DFT results

crystal & symmetry & theory & size of the spin polarisation at Fermi level [%] \\
\hline
UCu2P2 & P-3m1 & DFT-r2SCAN & 93 \\
Li2CoGe & F-43m & DFT-r2SCAN & 15 \\
AgGdGe & P-62m, No. 189 & DFT-r2SCAN & 13 \\
2H-TaTe2 & P63/mmc & r2SCAN+rVV10 & 0.0 \\